crystal  symmetry  system  theory  remark  calculated energy band gap [eV]  experimental value
Ga5In2P7  R3m, rhombohedral  -  hybrid DFT (HSE06)  -  1.77  -
ordered Mg0.25Cd0.25Zn0.5S  I-42m, tetragonal  -  hybrid DFT (HSE06)  -  3.19  -
ordered SrSn0.5Ge0.5O3  C2/m, monoclinic  -  DFT-PBEsol  -  1.46  -
Ni7Pd5  Cmmm, orthorhombic  in the Co5Ni7 lattice  hybrid DFT (HSE06)  doubtful: the cell isn't fully relaxed  0.00  -
Zn5Se4Te  I4/mmm  -  hybrid DFT (HSE06)  -  0.00  -
ordered MgZr0.5Ti0.5O3  R3, rhombohedral  -  hybrid DFT (HSE06)  -  5.34  -
C34H54S2  P-1, triclinic  -  HSE06+D3  -  3.56  -
Ni8W  I4/mmm, tetragonal  -  N12  -  0.00  -
Ni2Ba3O6  I4/mmm, tetragonal  (100)-plane biaxial strain: -2.4%  HLE17  -  0.00  -
ordered Zn0.2Cd0.8S0.8Se0.2  P1, triclinic  uniaxially strained by -1.5% along [010], zero transverse strain  hybrid DFT (HSE06)  -  2.14  -
GaRu2W  P4/mmm, tetragonal  -  vdW-DF3-opt1  -  0.00  -
SnHgLi2S2Te2  P1, triclinic  -  hybrid DFT (HSE06)  -  1.55  -
InAg2Sc3  P4/mmm, tetragonal  -  LDA+SOC  -  0.00  -
Mo2ZrSe4Te2  Cm, monoclinic  +3% biaxial (010) strain at constant perpendicular cell length  r2SCAN+rVV10  -  0.00  -
Ni5Pt7  Pmm2, orthorhombic  (010)-plane biaxial strain: -2%  DFT (r2SCAN)  -  0.00  -
wurtzite ZnSe  P63mc  -2.25% uniaxial strain along [1-100], other dimensions held  GW (G₀W₀@HSE06)  -  2.90  unstrained ZnSe (wurtzite, P63mc): band gap = 2.8 eV (300 K, direct)